DFT results

| crystal | symmetry | case | functional | quadrupole splitting (Au) [mm/s] | field gradient Vzz (Au) [×10²¹ V/m²] | field gradient's asymmetry (Au) |
|---|---|---|---|---|---|---|
| AuAgHf | I4mm, #107 | 197Au Mössbauer spectrum | DFT (r2SCAN) | -0.65 | -6.12 | 0.00 |